Calculated properties

According to r2SCAN+rVV10, the reaction Hf-O + CH3OH → Hf-OCH3 + H-O of one molecule with one Hf-O bond in vitreous HfO2 (at one 2.17 Å bond picked as typical, with the attacked Hf bonded to 7 O, and the leaving O to 4 Hf at angles of 101°, 106° and 130° to the bond, in the product) (remark: a learned potential made the glass; other bonds change too; the attacked bond doesn't fully break) has a net charge on the attacked Hf by Bader partitioning of 2.66 e, a q_Bader(leaving O) of -1.32 e, a net Bader charge on the reacting molecule's O of -1.21 e and a Bader effective charge of the H atom that undergoes transfer of 0.62 e.
At the r2SCAN+rVV10 level, the reaction Hf-O + H2O → Hf-OH + H-O of one molecule with one Hf-O bond in vitreous HfSiO4 (at one 1.98 Å bond picked as typical, with the attacked Hf bonded to 6 O, and the leaving O to 1 Si and 1 Hf at an angle of 134° to the bond, before the molecule comes) (remark: a learned potential made the glass) shows a net charge on the attacked Hf by Bader partitioning of 2.70 e and a q_Bader(leaving O) of -1.49 e.
According to r2SCAN+rVV10, the reaction Hf-N + NH3 → Hf-NH2 + H-N of one molecule with one Hf-N bond in vitreous Hf2Si2O5N2 (unreacted host alone, ahead of attack on Hf (linked to 4 O, 2 N) with N leaving (linked to 2 Si, 2 Hf, at 94°/96°/141° to the bond), for one representative linkage of 2.38 Å) (remark: a learned potential made the glass) has a net charge on the attacked Hf by Bader partitioning of 2.60 e and a q_Bader(leaving N) of -2.18 e.
According to r2SCAN+rVV10, the reaction Hf-O + H2O → Hf-OH + H-O of one molecule with one Hf-O bond in vitreous HfAl2O5 (at one 2.07 Å bond picked for a low transition state, with the attacked Hf bonded to 7 O, and the leaving O to 2 Al and 1 Hf at angles of 103° and 104° to the bond, at the transition state) (remark: a learned potential made the glass; other bonds change too; the attacked bond doesn't fully break) has a net charge on the attacked Hf by Bader partitioning of 2.61 e, a q_Bader(leaving O) of -1.41 e, a net Bader charge on the reacting molecule's O of -1.34 e and a Bader effective charge of the H atom that undergoes transfer of 0.64 e.